Calculated properties

Crystal, Space group, System, Functional, Remark, Result
potassium bifluoride, No. 12, fixed TlHF2 cell, r2SCAN, -, Hill-averaged shear modulus G_H 6.62 GPa; VRH Young's modulus 16.73 GPa; Poisson's ratio (Voigt–Reuss–Hill average) 0.264; polycrystalline longitudinal sound velocity 3.502 km s⁻¹; v_t (polycrystal) 1.982 km s⁻¹
CuSnBi, Fddd, -, PET-OMat-S (machine-learned potential), -, Hill-averaged shear modulus G_H 9.38 GPa; VRH Young's modulus 26.70 GPa; Poisson's ratio (Voigt–Reuss–Hill average) 0.423; polycrystalline longitudinal sound velocity 2.746 km s⁻¹; v_t (polycrystal) 1.005 km s⁻¹; Debye temperature Θ_D from the average sound velocity 119.0 K
LiHfIrSi, No. 216, -, MACE-MPA-0 (machine-learned potential), -, Hill-averaged shear modulus G_H 81.19 GPa; VRH Young's modulus 215.6 GPa; elastic stiffness constant C11 272.3 GPa; elastic stiffness constant C12 176.3 GPa; elastic stiffness constant C44 115.5 GPa; Poisson's ratio (Voigt–Reuss–Hill average) 0.328
VAu3, No. 221, fixed VPt3 cell, LDA, doubtful, Hill-averaged shear modulus G_H 30.50 GPa; VRH Young's modulus 88.84 GPa; elastic stiffness constant C11 350.1 GPa; Poisson's ratio (Voigt–Reuss–Hill average) 0.456; polycrystalline longitudinal sound velocity 4.506 km s⁻¹; v_t (polycrystal) 1.278 km s⁻¹